Calculated properties

According to ωB97M-V/SMD//B3LYP-D4, Mo–O bond cleavage in MoO2(OH)-OMoO2OH (MoO3 cluster model) by HO2⁻ in aqueous solution with the anion's O–O bond left intact (3 further explicit waters, etchant at 1 mol/L, a path on which the metal first binds the new group) (remark: this method missed its lab check; the vibrations don't confirm a saddle; the metal has fewer neighbors than in many solids, so may react far more easily than its film; the metal may hold too few waters; ωB97M-V's barriers on metals are below measured ones; forms with a further bridge, which can be much lower, were left out) has an activation free energy at 25 °C (largest rise from the reactants or any earlier minimum) of 49.7 kJ mol⁻¹ and a log10 of the Eyring rate constant per bond (s⁻¹) at 25 °C and 1 M etchant of 4.1.

According to r2SCAN-D4//ωB97X-D3(BJ), the gas-phase dissociation Rh(allyl)(CO) → Rh(CO) + allyl (remark: not checked against measurements) has a D_0 of 2.91 eV.

At the HSE06 hybrid DFT level, ZrO2:Bi (Pca2₁, 18.8% cation-site substitution, 4.69% of O sites vacant for charge balance) (stress-free, one quasi-random Zr26Bi6O61 cell, single domain, axis 1 the long one and 3 along the polarization as counted from fluorite) (remark: not checked against measurements; a more distorted form of the stress-free polar phase is lower; uncertain, as one strain is very soft) shows a piezoelectric coefficient d33 of 7.0 pm/V, a piezoelectric coefficient d31 of -4.5 pm/V, a piezoelectric coefficient d32 of -22.1 pm/V, a piezoelectric coefficient d15 of -16.0 pm/V and a piezoelectric coefficient d24 of -7.3 pm/V.

According to r2SCAN meta-GGA, the (B_Mg + N_O) complex in periclase (MgO) (in its lowest form at each charge) (remark: not checked against measurements) has a charge-state -2 relaxation volume, Fermi level pinned to the valence band edge of 15.6 Å3, a defect relaxation volume in charge state -2 at E_F = E_CBM of -4.0 Å3, a (dE_f/dε_∥)_min over orientations, (001) biaxial strain, tension positive, q = -2, E_F = E_VBM of -322 meV/%, a maximum dE_f/dε over defect orientations for biaxial tensile strain in the (001) plane, q = -2, E_F at the VBM of -176 meV/%, a lowest slope of formation energy vs. tensile strain among defect orientations, uniaxial stress along [110], charge -2, Fermi level at the valence band maximum of -153 meV/% and a maximum strain derivative of the defect formation energy over orientations, uniaxial tension along [110], charge state -2, Fermi level at the VBM of -84 meV/%.

At the HSE06 on r2SCAN geometries level, an O atom (bonded to 1 In, 1 Ga and 2 Zn at 1.87 to 2.24 Å) in amorphous InGaZnO4 of low density (5.24 g/cm³) (defect-free, quenched sample 8) (remark: such values missed their lab check; a learned potential made the glass) shows a NQCC C_Q for ¹⁷O of -2.58 MHz.

According to B2GP-PLYP-D3(BJ)//ωB97X-D3(BJ), the gas-phase dissociative ionization e⁻ + SnCl2(SMe2) → SnCl(SMe2) + Cl⁺ + 2 e⁻ (remark: not checked against measurements) has a 0 K thermochemical limit for the reaction of 16.90 eV.

At the r2SCAN+rVV10 level, single Ni adatom on a free-standing pristine 1T-PtSe2 monolayer (where it lands, in a periodic sheet of 48 atoms) shows a highest occupied molecular orbital (HOMO) energy with respect to the vacuum on the atom's side of the sheet of -5.20 eV and a LUMO energy relative to the vacuum level on the atom's side of -4.61 eV.

According to r2SCAN meta-GGA, cleavage through a sheet of interstitial N in the (111) plane of Si (Fd-3m) (1.95 N per nm² or 1 per 4 primitive cells of the plane, neutral cell, cut between atomic planes 2.36 Å apart) has a cohesive stress at a rigid separation of 0.25 Å of 20.8 GPa, a cohesive stress at a rigid separation of 0.45 Å of 24.4 GPa, a cohesive stress at a rigid separation of 0.65 Å of 23.1 GPa, a cohesive stress at a rigid separation of 0.9 Å of 19.2 GPa, a cohesive stress at a rigid separation of 1.4 Å of 11.9 GPa and a cohesive stress at a rigid separation of 2.2 Å of 2.21 GPa.